Task: estimate the HSE06 on r2SCAN geometries result for an In atom (bonded to 6 O; 3.77 Å from the defect) at an O vacancy holding one H (charge +1; as H on metal; the missing O was bonded to 2 Ga and 1 Zn; nearest metals Ga at 1.8 Å, Ga at 2.0 Å, Zn at 2.7 Å, Zn at 2.9 Å and Zn at 3.2 Å) in amorphous InGaZnO4 (cooled at 3 K/ps) (remark: such values missed their lab check, which had only other elements; a learned potential made the glass).
Answer: nuclear quadrupole interaction constant C_Q(¹¹⁵In) -210 MHz